Within r²SCAN-D4//ωB97X-D3(BJ), gaseous RhF(NH2) (name: amidofluororhodium) (remark: not checked against measurements; a ground state's spin is unsure) is found to have an ionisation energy (vertical) of 9.07 eV, an adiabatic IP of 8.83 eV, a VEA of 1.85 eV and an EA (adiabatic) of 1.94 eV.
Within ωB97M-V//ωB97X-D3(BJ), gaseous AlMeBr2 (name: dibromo(methyl)aluminium) is found to have an ionisation energy (vertical) of 10.60 eV and an adiabatic IP of 10.00 eV.
gaseous LaCp3 (name: tris(cyclopentadienyl)lanthanum) was studied in B2GP-PLYP-D3(BJ)//ωB97X-D3(BJ) (remark: not checked against measurements), where its ionisation energy (vertical) equals 7.33 eV, its adiabatic IP equals 7.40 eV, its VEA equals 0.28 eV, its EA (adiabatic) equals 0.49 eV and its VDE (anion) equals 0.42 eV.
gaseous SiF3(OSiMe3) (name: trifluoro(trimethylsiloxy)silane) was studied in ωB97M-V//ωB97X-D3(BJ) (remark: not checked against measurements), where its ionisation energy (vertical) equals 10.86 eV and its adiabatic IP equals 9.76 eV.
Within PBE0-D3(BJ)//ωB97X-D3(BJ), gaseous AgI (name: silver monoiodide) (remark: includes a large, rough spin-orbit shift) is found to have an ionisation energy (vertical) of 8.68 eV.
Within ωB97M-V//ωB97X-D3(BJ), gaseous Zr(NH2)4 (name: tetraamidozirconium) (remark: not checked against measurements) is found to have an ionisation energy (vertical) of 8.99 eV and an adiabatic IP of 8.14 eV.
Within PBE0-D3(BJ)//ωB97X-D3(BJ), gaseous YCl (name: yttrium monochloride) (remark: not checked against measurements) is found to have an ionisation energy (vertical) of 6.42 eV, an adiabatic IP of 6.37 eV, a VEA of 0.67 eV, an EA (adiabatic) of 0.76 eV and a VDE (anion) of 0.89 eV.
gaseous C7F8 (name: octafluorotoluene) was studied in B2GP-PLYP-D3(BJ)//ωB97X-D3(BJ), where its ionisation energy (vertical) equals 10.20 eV, its adiabatic IP equals 9.83 eV and its EA (adiabatic) equals 0.77 eV.
Within ωB97M-V//ωB97X-D3(BJ), gaseous TiCl2(NEtMe) (name: dichloro(ethylmethylamido)titanium) (remark: not checked against measurements) is found to have an ionisation energy (vertical) of 7.90 eV, an adiabatic ionization potential with rearrangement of the cation of 7.52 eV, a VEA of 0.79 eV, an EA (adiabatic) of 1.32 eV and a VDE (anion) of 1.80 eV.
gaseous AlH2(OtBu) (name: (tert-butoxo)dihydridoaluminium) was studied in CCSD(T)//ωB97X-D3(BJ) (remark: not checked against measurements), where its ionisation energy (vertical) equals 10.22 eV and its adiabatic IP equals 9.46 eV.
Within B2GP-PLYP-D3(BJ)//ωB97X-D3(BJ), gaseous MoMe2 (name: dimethylmolybdenum) (remark: not checked against measurements) is found to have an ionisation energy (vertical) of 7.46 eV, an adiabatic IP of 7.38 eV and a VEA of 0.28 eV.
gaseous SiMe3(OAc) (name: (acetato)trimethylsilane) was studied in PBE0-D3(BJ)//ωB97X-D3(BJ) (remark: not checked against measurements), where its ionisation energy (vertical) equals 9.78 eV and its adiabatic IP equals 8.82 eV.